At the r2SCAN on r2SCAN+rVV10 geometries level, a surface O atom (bonded to 3 Al; 1.3 Å below the adsorbate-free surface's top heavy atom) beside intact adsorbed pyridine on bare, unpassivated amorphous Al2O3 (adsorbate coverage of 0.90 per nm²) (remark: one small patch, and a learned potential made the glass; a bond of the surface opens) shows a Bader charge of O (ground state) of -1.65 e and a Bader charge of O (with the core hole, counting its charge) of -0.92 e.
At the r2SCAN on r2SCAN+rVV10 geometries level, a surface O atom (bonded to 2 Zr, and to Sn of the adsorbate; 0.1 Å above the adsorbate-free surface's top heavy atom) beside intact adsorbed Sn(NMe2)4 on bare, unpassivated (-111) surface of the monoclinic polymorph of ZrO2 (adsorbate coverage of 0.75 per nm²) shows a Bader charge of O (ground state) of -1.29 e and a Bader charge of O (with the core hole, counting its charge) of -0.81 e.
At the r2SCAN on r2SCAN+rVV10 geometries level, a surface O atom (bonded to 2 Hf, and to Zr of the adsorbate; 0.5 Å below the adsorbate-free surface's top heavy atom; one of 2 alike) beside the adsorbed product of the step O-H* + ZrCp(NMe2)3 → O-Zr(C5H5)(NMe2)2* + HNMe2 on hydroxylated m-HfO2(001) at a bridging OH coverage of 7.6 nm⁻² (adsorbate coverage of 0.95 per nm²) (remark: the product may have lower forms) shows a Bader charge of O (ground state) of -1.31 e, a Bader charge of O (with the core hole, counting its charge) of -0.80 e and a range of the initial-state O 1s shifts over the like atoms (highest less lowest) of 0.07 eV.
At the r2SCAN on r2SCAN+rVV10 geometries level, an O atom (in OH; bonded to H, and to Si of the surface; accepting an H bond from O) of reacted O3 (split into OH (with H from the slab, on Si) and HO2 (with H from the slab, on Si)) on α-cristobalite-phase SiO2(101) with 4.9 surface Si-H species per nm² (adsorbate coverage of 0.61 per nm²) (remark: other products may be lower) shows a Bader charge of O (ground state) of -1.47 e, a Bader charge of O (with the core hole, counting its charge) of -0.84 e and an adsorbate's gain of Bader electrons with the core hole (which overstates the charge transfer) of 0.18.
At the DFT (r2SCAN) level, Si on La's site next to interstitial H in hexagonal La2O3 (P-3m1) (charge 0, atom: O with 5 La at 2.40 to 2.83 Å, 3.7 Å from the defect) shows a Bader charge of O (ground state) of -1.40 e and a change in the Bader charge of O (from the perfect crystal) of 0.04 e.